Computed values

compound; theory; result
lone S ad-atom directly on AlN(10-10), with no layer in between; r2SCAN+rVV10; "shortest distance to an Al atom at the transition state of the lowest-barrier hop 2.25 angstrom; zTS − z_top(clean) for the lowest-barrier hop 1.88 angstrom; Bader charge at the transition state for the most favourable hop -0.82 e; magnitude of the adatom's Hirshfeld magnetic moment (spin only) at the easiest hop's transition state 0.46 μB"
single Y adatom on the Al(100) surface; r2SCAN+rVV10; "minimum adatom–Al distance in the ground-state adsorption geometry 2.91 angstrom; height h at the preferred adsorption site, above the top atom of the clean surface 2.00 angstrom; magnitude of the adatom's Hirshfeld magnetic moment (spin only) at the lowest-energy site 0.00 μB"